Simulation summary

At the r2SCAN+rVV10 level, a (001)-oriented SbOF3 surface (space group P-1, No. 2) (F termination above F and SbF) shows a tensile surface stress averaged over directions of 0.4 N/m.
According to r2SCAN, the (10-1) facet of tantalum diantimonide (TaSb2) (space group C2/m, No. 12) (Sb termination above Sb and Ta) has a tensile surface stress averaged over directions of 1.9 N/m.
According to r2SCAN+rVV10, the (100) facet of copper(II) tetrafluoroborate (Cu(BF4)2) (space group C2/m, No. 12) (F termination above B, F and 2 F) has a tensile surface stress averaged over directions of 0.2 N/m.
According to r2SCAN, a (001)-oriented Na3In(PO4)2 surface (space group C2/m, No. 12) (half a layer of Na termination above O) has a tensile surface stress averaged over directions of 0.3 N/m.
At the r2SCAN+rVV10 level, the (010) facet of tin(II) monofluorophosphate (SnPO3F) (space group P21/c, No. 14) (OF termination above Sn) shows a tensile surface stress averaged over directions of 0.2 N/m.
At the r2SCAN level, the (010) surface of FeAl2 (space group Fddd) (ending in Al over Fe) shows a tensile surface stress averaged over directions of -0.5 N/m.
At the r2SCAN level, the (010) surface of MnB (space group Cmcm) (ending in Mn over B) shows a tensile surface stress averaged over directions of 0.1 N/m.
At the r2SCAN level, a (001)-oriented LaMnSiN surface (space group P4/nmm, No. 129) (N termination above La) shows a tensile surface stress averaged over directions of 2.9 N/m.
At the r2SCAN+rVV10 level, a (100)-oriented BaZnGeSe4 surface (space group Ama2, No. 40) (half a layer of Ba termination above Se) shows a tensile surface stress averaged over directions of -0.1 N/m.
At the r2SCAN level, a (103)-oriented Ho2SbO2 surface (space group I4/mmm, No. 139) (O termination above Ho2Sb) shows a tensile surface stress averaged over directions of 2.1 N/m.
At the r2SCAN+rVV10 level, a (010)-oriented CdZnTe2 surface (space group Cm, No. 8) (CdZnTe2 termination above CdZnTe2) shows a tensile surface stress averaged over directions of 0.3 N/m.
At the r2SCAN level, the (211) surface of CaY3In2 (space group Pmma) (ending in YIn over CaY) shows a tensile surface stress averaged over directions of 0.7 N/m.
According to r2SCAN+rVV10, a (001)-oriented BaMnSb2 surface (space group I4/mmm, No. 139) (half a layer of Sb termination above Ba) has a tensile surface stress averaged over directions of 0.1 N/m.
At the r2SCAN level, the (01-12) surface of LaScRh2Ga2 (space group P-3m1) (ending in Rh over Ga) shows a tensile surface stress averaged over directions of 1.0 N/m.
According to r2SCAN, the (0001) surface of BaPt3 (space group R-3m) (ending in half a plane of Ba over Pt) has a tensile surface stress averaged over directions of 0.7 N/m.
According to r2SCAN, the (10-1) surface of CsCeF5 (space group P21/c) (ending in F (out of 3 F) over F, half a plane of F, 2 F, F, CsCeF3, Cs2Ce2F2, CsCeF3, F, 2 F and 3 F) has a tensile surface stress averaged over directions of 0.3 N/m.